Simulation summary

Crystal  Symmetry  Case  Method  Remark  Result
L12 Co3Ti  -  germanium substitutional on titanium, 1-in-8 replacement  PBEsol  doubtful: two programs disagree under PBEsol  net spin moment of the cell 5.043 μB
CsCl-type ruthenium monoaluminide  -  arsenic substitutional on ruthenium, x_As = 12.5%  LDA (VWN)  doubtful  density of states within about 0.4 eV of the Fermi level 0.570 states/eV per atom
orthorhombic Cu2MgSiS4  Pmn21, No. 31  antimony substitutional on silicon, 1-in-4 replacement  r²SCAN+D3(BJ)-ATM  -  substitution energy 2.77 eV
cubic TiV2 intermetallic  Fd-3m, No. 227  neutral vanadium-site vacancy, 24-atom supercell, Ti-rich conditions  PBEsol  -  formation energy 0.94 eV
CaCu4Zn2  I4/mmm  (101) surface, 7.8 Å film  HSE12s  doubtful: it includes the strain energy of another functional's geometry  surface energy 1.20 J/m²
tetragonal WAl intermetallic  P4/nmm, No. 129  (101) face, 11.3-Å-thick slab  r2SCAN  -  work function 3.94 eV
Sc3RuPt2  P4/mmm  (110) surface, 9.3 Å film  r²SCAN+SOC  doubtful  density of states within about 0.2 eV of the Fermi level 0.478 states/eV per atom
(11-20) trigonal barium aluminum tin hydride BaAlSnH surface  P3m1, No. 156  9.1-Å-thick slab  r2SCAN  -  ionization energy 3.91 eV